With PBE0-D3(BJ)//ωB97X-D3(BJ), we obtain for gaseous WBr3 (name: tungsten tribromide) (remark: not checked against measurements; a ground state's spin is unsure) an AIE of 7.95 eV. Calculations on gaseous PtCl (name: platinum monochloride) with CCSD(T)//ωB97X-D3(BJ) (remark: not checked against measurements) yield a first vertical ionization energy of 9.65 eV. Calculations on YCoGe2 in Cmcm (r2SCAN-relaxed structure, c < a < b) with PBEsol yield a specific Sharvin conductance, (111) plane of 0.658 ×10¹⁵ S/m². Calculations on Ir on free-standing pristine graphene under +4% biaxial strain (tensile) with HSE06+rVV10 on r²SCAN+rVV10 geometries (remark: not checked against measurements) yield an E_b for penetration through the sheet, from the landing site of 4.85 eV.